First-principles data

| crystal | case | functional | remark | result |
|---|---|---|---|---|
| a-HfAl₂O₅ | reaction Hf-O + NH3 → Hf-NH2 + H-O of one molecule with one Hf-O bond, once reacted, at one 1.96-Å bond, selected as giving a low product energy, whose attacked Hf carries 6 O and whose leaving O carries 2 Hf set at 139° to the bond | r²SCAN+rVV10 | a learned potential made the glass; other bonds change too | q_Bader(attacked Hf) 2.63 e; AIM charge on the departing oxygen atom -1.50 e; Bader charge q of the N from the incoming molecule -1.46 e; atoms-in-molecules (AIM) net charge of the transferred hydrogen 0.64 e |
| copper (110) (clean starting surface, added sulfur coverage 11.2 nm⁻²) | recoil ejection of S from the surface, S knocked outward at 0° to the surface normal, no atom higher, 4 S-Cu bonds to the substrate, 0.72 nm² supercell at 0 K | r²SCAN+rVV10 on r²SCAN geometries | the same calculation in r2SCAN missed its lab check on differences between elements' cohesive energies | energy required to fully detach neutral S without re-optimisation of any atomic positions 5.71 eV |
| bare Ta(110) | surface Ta atom (bonded to 10 Ta, and to N of the adsorbate; 0.1 Å above the adsorbate-free surface's top heavy atom) beside intact adsorbed pyridine, coverage 0.81 per nm² | r²SCAN+rVV10 | - | shortest Ta–Ta bond 2.83 Å; d_max(Ta–Ta) 3.41 Å; bond length between surface Ta and adsorbate N 2.03 Å |
| a-In-Zn-O (cation ratio In:Zn = 1:1) | O atom (bonded to 1 In and 3 Zn; 2.65 Å from the defect) at interstitial H (charge -1; as a hydroxyl; nearest metals Zn at 2.4 Å, Zn at 2.5 Å, Zn at 2.8 Å, Zn at 2.8 Å and Zn at 2.8 Å) | HSE06 on r²SCAN geometries | such values missed their lab check; a learned potential made the glass; it may ionize in a larger cell; metals trap two of the electrons, and in HSE06 such forms are almost never as stable as charge +1; the sign means little, as η is near 1 | C_Q (e²qQ/h) of ¹⁷O 2.13 MHz |